Calculated properties

r²SCAN ΔSCF on HSE06 geometries predicts that a Si atom (bonded to 2 Si at 2.33 to 2.35 Å and 2 Ge at 2.36 to 2.37 Å; 2.7 Å into the Si0.75Ge0.25 from the interface) in a stack of SiO₂/Si₀.₇₅Ge₀.₂₅(110) strained to Si (remark: atoms' shifts narrowly missed their lab check; one small model of the interface; the frozen core made Si's shifts 12% too large in test molecules) has a Si 2p core-level shift with respect to the mean binding energy in the Si₀.₇₅Ge₀.₂₅ interior of -0.07 eV.

PBEsol on HSE06 geometries gives a Si dangling bond (backed by three Si, a model of the Pb1 centre) (charge -1; 0.3 Å into the Si from the interface; nearest its centre are Si at 0.0 Å, Si at 2.3 Å and Si at 2.4 Å) in a stack of model of the nitrided Si(001)–SiO₂ interface (remark: atoms' shifts narrowly missed their lab check; one small model of the interface) an initial-state shift in the 2p binding energy of one silicon atom caused by the defect centered 0.0 Å away of -1.18 eV, an initial-state shift in the 2p binding energy of one silicon atom caused by the defect centered 2.3 Å away of -0.51 eV, a defect-induced ΔEB(Si 2p) (initial state, one atom 2.4 Å from the defect center, lower of 2 distinct values there) of -0.63 eV, a defect-induced chemical shift of the silicon 2p binding energy (initial state, one atom, higher-valued of 2 environments at 2.4 Å from the defect centre) of -0.54 eV, an initial-state shift in the 1s binding energy of one oxygen atom caused by the defect centered 3.2 Å away of -0.68 eV and an initial-state shift in the 1s binding energy of one oxygen atom caused by the defect centered 3.4 Å away of -0.34 eV.

PBE0-D3(BJ)//ωB97X-D3(BJ) predicts that the gas-phase dissociative electron attachment e⁻ + ScH(OMe)2 → ScH(OMe)⁻ + OCH3 (remark: not checked against measurements) has a thermochemical threshold at 0 K of 4.20 eV.

PBE0-D3(BJ) gives the gas-phase reaction PH2F → PH + HF (remark: not checked against measurements) a reaction enthalpy at 298 K of 212.9 kJ/mol and an entropy change of the reaction at 298 K and 1 bar of 126 J/(mol K).